Computed values

an O vacancy with added 2 H near the interface of SiO2 on the polar faces of 4H-SiC (2.6 Å into the amorphous SiO2 from interface 1, the Si face, (0001), of 4H-SiC against SiO2) was studied in DFT-r2SCAN (remark: one site in one model; not checked against measurements), where its binding energy (positive if bound) relative to 2 separate atoms of interstitial H 4.1 Å into the amorphous SiO2 (Fermi level at mid-gap of 4H-SiC) equals 3.07 eV and its binding energy (positive if bound) relative to 2 separate atoms of interstitial H 4.1 Å into the amorphous SiO2 (Fermi level at the CBM of 4H-SiC) equals 2.82 eV.
Within DFT-HSE06, 2 H added to a Si vacancy near the interface of a-SiO₂ deposited on a-InGaZnO₄ (1.8 Å into the amorphous SiO2 from interface 1) (remark: one site in one model; includes a wider rearrangement of the stack; an unsure charge correction; not checked against measurements) is found to have an Eb (positive = bound) vs. 2 isolated interstitial H atoms 4.1 Å into a-SiO₂, EF at the CBM of a-InGaZnO₄ of 4.64 eV.